DFT results

We ran GW (G0W0@r²SCAN) on SrB2S4 (space group R-3) and found that its calculated band gap is 4.8 eV.
When NaSeBr4 (space group P-1) is calculated with r²SCAN+rVV10, the calculated band gap is 0.1 eV.
We ran HSE06 on RbBaTaO4 (space group P21/m) and found that its calculated band gap is 5.2 eV.
When LaNiPdGa (space group R3m) is calculated with r2SCAN, the calculated band gap is 0.0 eV.
We ran HSE06 on Y5AsTe4 (space group I4/mmm) and found that its calculated band gap is 0.0 eV.
When Cu2NiCr3Se8 (space group R-3m) is calculated with HSE06, the calculated band gap is 0.0 eV.
When KEu(SeO3)2 (space group C2/c) is calculated with HSE06, the calculated band gap is 2.4 eV.
When CsNp(SO4)2 (space group P21/c) is calculated with r2SCAN, the calculated band gap is 2.1 eV.
When Rb2SrUTe4 (space group P2/m) is calculated with HSE06, the calculated band gap is 1.6 eV.
When Sr2ScMoO6 (space group C2/m) is calculated with HSE06, the calculated band gap is 1.3 eV.
We ran r2SCAN on MgNi2Zn3 (space group P6/mmm) and found that its calculated band gap is 0.0 eV.
When Mn3V3Se8 (space group R-3m) is calculated with HSE06, the calculated band gap is 0.0 eV.
In the lab, MnF2 (P42/mnm) shows a band gap of 9.0 eV (rutile). We ran GW (G0W0@r²SCAN) on rutile MnF2 (space group P42/mnm) and found that its calculated band gap is 6.1 eV.
When FeBAs2O6 (space group C2/c) is calculated with HSE06, the calculated band gap is 3.2 eV.
We ran r²SCAN+U on CuCoAs2O7 (space group P1) and found that its calculated band gap is 1.0 eV.
We ran r2SCAN on Ra4LuIr3O12 (space group R-3m) and found that its calculated band gap is 0.0 eV.